According to PBEsol+SOC, a Ni dopant on a Zr site in cubic trizirconium tetranitride (1-in-12 replacement) (remark: doubtful) has a total spin moment m_s of the cell of 1.378 μB, a maximum spin magnetic moment on a single atom of 0.661 μB and a magnitude of the largest atomic orbital magnetic moment of 0.040 μB.
According to PBEsol+DMFT, Ni2PO5 in Fddd has a largest lasting magnetic moment of any d shell in the paramagnetic regime of 1.469 μB and a max. instantaneous d moment of 1.677 μB.
At the MACE-MPA-0 (machine-learned potential) level, Y5SbBi4 in No. 87 shows a lowest q = 0 optical phonon frequency ν_opt (minus sign if imaginary) of 49.65 cm⁻¹.
At the rMS-RPBEl level, SrMg2P2O8 in No. 147 (remark: doubtful) shows a directional harmonic mean hole mass ⟨1/m_h*⟩⁻¹ of 4.940 m_0.
At the WC level, LaNiCuAl2(100) surface in No. 129 (10.6 Å thick film) shows an electronic DOS in a window of about ±0.2 eV centered on the Fermi energy of 0.818 states/eV per atom.
At the r2SCAN level, a neutral Ti-site vacancy (site 2 of 3) in Ti5Mn4Co in No. 123 (cell size N_atoms = 40) (remark: doubtful) shows an electronic DOS in a window of about ±0.4 eV centered on the Fermi energy of 0.848 states/eV per atom, a near-E_F spin polarization of -43.19 %, a total spin moment m_s of the cell of 19.21 μB and a maximum spin magnetic moment on a single atom of 2.826 μB.
At the r2SCAN level, La3AuAl3Si2(10-10) surface in No. 189 (12.5 Å thick film) shows a work function φ of 2.40 eV.
According to HSE12s, Ti3CN2(100) surface in No. 129 (7.5 Å thick film) has a work function φ of 3.22 eV.
According to PBEsol, the (110) surface of VRh4Pt4 in I4/mmm (5.8 Å film) has a surface energy σ of 2.29 J/m2.
At the r²SCAN+D3(BJ) level, Ga2Te3Se2 in No. 12 shows a directional harmonic mean hole mass ⟨1/m_h*⟩⁻¹ of 0.530 m_0, a modulus of rigidity (Hill average) of 14.41 GPa and an E_Hill of 34.75 GPa.
At the rev-vdW-DF2 level, TaMo10 in C2/m (remark: doubtful: it includes the strain energy of another functional's geometry) shows a formation energy per atom of -0.05 eV per atom.
At the PBEsol level, a neutral Zn vacancy (site 1 of 3) in Pt2Cu3Zn3 in Pmmm (32-atom cell, from the pure elements) shows a formation energy of 1.70 eV.
According to r²SCAN+rVV10, a 2D form of GeSbTe3 in No. 11 (number of layers: 1) has a cleavage energy of 0.37 J/m2.
According to PBEsol, BaZnAl3 in No. 119 has a lowest q = 0 optical phonon frequency ν_opt (minus sign if imaginary) of 78.24 cm⁻¹.
At the PBEsol level, Ba5SrS4O2 in C2/m shows a formation energy per atom of -2.23 eV per atom.
According to r²SCAN+rVV10, Co2AgAl(11-20) surface in No. 156 (4.0 Å thick film) has a magnetic moment of 0.99 μB per atom.
At the BEEF-vdW level, an In dopant on an Ag site in AgCuAl3 in No. 164 (1-in-8 replacement) shows an electronic DOS in a window of about ±0.4 eV centered on the Fermi energy of 0.325 states/eV per atom.
According to PBEsol, a neutral Ag-on-Al antisite (site 1 of 3) in AgAl6 in No. 166 (supercell of 28 atoms, under silver-rich conditions) (remark: doubtful) has a formation energy of 0.07 eV.
According to HISS+SOC, Ba4PBiO in No. 107 has a computed E_g of 0.86 eV.
According to AM05, La4PdPt3Si4 in No. 5 (remark: doubtful: it includes the strain energy of another functional's geometry) has an enthalpy of mixing ΔH_mix from the I41md end members LaPdSi and LaPtSi of -1.589 meV per atom.
At the r²SCAN50 level, ordered MgS0.5Te0.5 in No. 160 shows a computed widest DOS gap near the Fermi level E_F of 4.558 eV and a computed HOMO-LUMO gap of 4.558 eV.
According to r²SCAN+D3(BJ), the (001) surface of CsTeSe3 in P21/c (19.6 Å film) has a surface energy σ of 0.26 J/m2.
At the r2SCAN level, a Ga dopant on a Sb site in Sc4Ge2Sb in No. 122 (1-in-4 replacement) shows an electronic DOS in a window of about ±0.4 eV centered on the Fermi energy of 0.655 states/eV per atom.
At the PBEsol level, ordered HgSn0.5Si0.5As2(100) surface in No. 82 (6.0 Å thick film) shows an ionisation energy of 5.01 eV.
According to HSE06, Bi substituting for Te in CuInTe2 in I-42d (25% Bi) has a computed HOMO-LUMO gap of 0.000 eV.
According to HSE06, the (110) surface of RuPt5Pd4 in P4/mmm (5.8 Å film) has a work function φ of 5.34 eV.
According to PBEsol, ordered ZnSe0.4Te0.6 in No. 44 (remark: without LO-TO splitting) has a maximum zone-center phonon frequency (no LO-TO splitting) of 215 cm⁻¹.
According to PBEsol, Cs2TlSb in No. 11 has a m_e* of 0.62 m_0.
According to PBEsol, a Ge dopant on an As site in Sr5Si2As in No. 69 (1-in-4 replacement) has an electronic DOS in a window of about ±0.4 eV centered on the Fermi energy of 0.400 states/eV per atom.
At the WC level, Fe5Si3 in No. 193 shows an electronic DOS in a window of about ±0.4 eV centered on the Fermi energy of 0.855 states/eV per atom, a near-E_F spin polarization of -42.46 % and a maximum spin magnetic moment on a single atom of 1.756 μB. Experiment gives Fe5Si3 (P63/mcm) an ordered moment of 1.05 μB (D8_8 (Mn5Si3 type), for Fe, 0 K, 4d site).
At the r2SCAN level, a (110) film of Ta3Pt4 (about 7 Å thick) shows a work function φ of 4.78 eV.
At the HSE06 level, Ti2V3Si4(010) surface in No. 14 (9.6 Å thick film) shows an electronic DOS in a window of about ±0.2 eV centered on the Fermi energy of 0.363 states/eV per atom.